Sr4Ag (Pm-3m), neutral H interstitial, 35-atom cell | optB88-vdW | average DOS within approximately ±0.4 eV of the Fermi level 0.901 states/eV per atom
YScGe2 (yttrium scandium germanide) (Pmc21, orthorhombic), neutral Ge monovacancy (next to 2 Ge, 4 Sc and 3 Y), 32-site supercell | DFT-PBEsol | average DOS within approximately ±0.4 eV of the Fermi level 0.579 states/eV per atom